Computed values

Q: What does r²SCAN+rVV10 give for the band of the scissor of NH2 bonded to Si (6 modes per cell) on β-Si3N4(10-10) functionalized with NH2 at 4.5/nm² and NH at 4.5/nm² (1.3 nm² surface cell) (remark: such values missed their lab check in r2SCAN+rVV10)?
A: The harmonic vibrational frequency of the band's lowest mode is 1581 cm⁻¹ and the harmonic vibrational frequency of the band's highest mode is 1605 cm⁻¹.

Q: What does r²SCAN+rVV10 give for the band of the bend of SiH bonded to three Si (2 modes per cell) at the reacting site after the step H2Se(g) → SeH* + H* (at the two atoms of one dimer (bare Si and bare Si)) on otherwise Cl-terminated Si(001)-2×1 (2.4 nm² surface cell) (remark: the product may have lower forms)?
A: The harmonic vibrational frequency of the band's lowest mode is 608 cm⁻¹ and the harmonic vibrational frequency of the band's highest mode is 613 cm⁻¹.

Q: What does r²SCAN+rVV10 give for the band of the O-H stretch of OH bonded to two Al (the higher in wavenumber of 2 such; 2 modes per cell) at the reacting site before the step O-H* + O-HfCl3* → (O)2HfCl2* + HCl (earlier: HfCl4 binds at O-H and loses Cl as HCl) on hydroxylated alpha-Al2O3 (0001) carrying 15.3 × 10¹⁴ bridging OH/cm² (1.4 nm² surface cell) (remark: such values missed their lab check in r2SCAN+rVV10)?
A: The harmonic vibrational frequency of the band's lowest mode is 3857 cm⁻¹ and the harmonic vibrational frequency of the band's highest mode is 3861 cm⁻¹.

Task: estimate the r²SCAN+rVV10 result for the band of the antisymmetric deformation of CH3 bonded to C (mixed with the scissor of CH2 bonded to C and N; 4 modes per cell) at the reacting site after the step O-H* + O-Hf(NEtMe)3* → (O)2Hf(NEtMe)2* + HNEtMe (earlier: Hf(NEtMe)4 binds at O-H and loses NEtMe as HNEtMe) on OH-terminated amorphous SiO2 (4.1 OH nm⁻²) (1.5 nm² surface cell) (remark: such values missed their lab check in r2SCAN+rVV10; one small patch, and a learned potential made the glass; the product may have lower forms).
Answer: harmonic vibrational frequency of the band's lowest mode 1481 cm⁻¹ and harmonic vibrational frequency of the band's highest mode 1496 cm⁻¹

Q: What does r²SCAN+rVV10 give for the band of the rock of CH3 bonded to N (the 3rd highest in wavenumber of 3 such; 6 modes per cell) at the reacting site after the step Ge-H* + Hf(NMe2)4 → Ge-Hf(NMe2)3* + HNMe2 on 2×1-reconstructed (100) face of germanium with one hydrogen atom chemisorbed on every dimer atom (1.3 nm² surface cell) (remark: the product may have lower forms)?
A: The harmonic vibrational frequency of the band's lowest mode is 1078 cm⁻¹ and the harmonic vibrational frequency of the band's highest mode is 1098 cm⁻¹.